Calculated properties

lithium cerium protactinium selenide (Li2CePaSe4) (space group P2/m, no. 10) by r2SCAN meta-GGA -> Ce 5d electron count per atom (filled states) 1.8, Ce 4f electron count per atom (filled states) 1.3, centre of gravity of the occupied Ce 4f states with respect to the Fermi energy -0.67 eV, Pa 6d electron count per atom (filled states) 2.4, Pa 5f electron count per atom (filled states) 1.9, centre of gravity of the occupied Pa 5f states with respect to the Fermi energy -0.93 eV
Ta-V-Al compound TaVAl (space group Amm2, no. 38) by r2SCAN meta-GGA (remark: metallic, and in good metals electrons carry most of the heat) -> K/G 1.89, speed of longitudinal sound waves 5.65 km s⁻¹, transverse elastic wave velocity v_t 3.15 km s⁻¹, average speed of sound 3.50 km s⁻¹, Debye temperature (Θ_D) 420 K, minimal lattice thermal conductivity (k_min) 1.1 W m-1 K-1
Mn4AsP3 (space group Pmm2, no. 25) by r2SCAN meta-GGA -> formation energy per atom -0.5 eV per atom
NiTiVS4 (space group Cm) by r2SCAN meta-GGA -> formation energy per atom -1.2 eV per atom
rubidium iron plutonium sulfide (RbFePuS3) (space group P2_1/m, no. 11) by r2SCAN+rVV10 -> formation energy per atom -1.5 eV per atom
BaMoO4 (space group P21/m) by r2SCAN meta-GGA -> electron effective mass for density of states calculations 15 mₑ, effective density of states in the conduction band at 300 K 1.4e+21 cm⁻³, energy difference between the first and second conduction bands 0.00 eV, effective mass of a hole (m*_h) 3.7 mₑ, hole DOS effective mass 7.9 mₑ, hole effective density of states (Nv) at 300 K 5.6e+20 cm⁻³
Sc-In-Sn compound ScInSn2 (space group P4/mmm, no. 123) by r2SCAN meta-GGA -> Sc 3d electron count per atom (filled states) 1.9, centre of gravity of the occupied Sc 3d states with respect to the Fermi energy -2.09 eV, In 5s electron count per atom (filled states) 1.3, centre of gravity of the occupied In 5s states with respect to the Fermi energy -5.53 eV, In 5p electron count per atom (filled states) 2.0, centre of gravity of the occupied In 5p states with respect to the Fermi energy -4.09 eV
Sc-Rh-Au compound Sc6Rh2Au (space group Immm, no. 71) by r2SCAN meta-GGA -> average net Bader charge per Sc atom 1.26 e, average net Bader charge per Rh atom -2.35 e, average net Bader charge per Au atom -2.82 e
lanthanum iridium tin phosphide (LaIr2SnP) (space group P4/nmm, no. 129) by r2SCAN meta-GGA -> L* 71, a* 3, color parameter b* -1, chroma C* 3
PuSe2IBr (space group P-1) by r2SCAN+rVV10 -> hole effective mass m_h* at 4° from [010] 9.2 mₑ, valence-band hole effective mass at an angle of 14° to the reciprocal axis a* 32 mₑ
C49H26 (space group P1, no. 1) by r2SCAN+rVV10 -> average Bader volume of C 10.9 Å³, average Bader volume of H 6.9 Å³
lithium neptunium plutonium selenide (Li3Np2PuSe6) (space group C2/m, no. 12) by r2SCAN meta-GGA -> energy above hull (E_hull) 4 meV atom⁻¹, cohesive energy per atom 4.41 eV per atom, theoretical density 6.81 g/cm3, energy of formation including the spin-orbit interaction -1.748 eV per atom